At the r²SCAN+D4 level, BaCdOSe (space group P6₃mc, hexagonal) (+0.75% biaxial strain parallel to (0001)) shows an E_strain of 0.844 meV atom⁻¹ and an average in-plane stress (tensile positive) of 0.715 GPa.
According to GFN1-xTB (tight binding), B₃N₂P (space group Imm2, orthorhombic) (+3.6% biaxial strain parallel to (100)) has an E_strain of 41.46 meV atom⁻¹ and an average in-plane stress (tensile positive) of 22.22 GPa.
At the DFT (r2SCAN) level, GeTe2 (space group Fdd2) (-1.5% biaxial strain in the (001) plane) shows an E_strain of 1.889 meV atom⁻¹ and an average in-plane stress (tensile positive) of -0.519 GPa.
According to PBEsol0, Ga₅N₃As₂ (space group R3m, rhombohedral) (-2% biaxial strain parallel to (10-10)) has an E_strain of 8.937 meV atom⁻¹ and an average in-plane stress (tensile positive) of -4.782 GPa.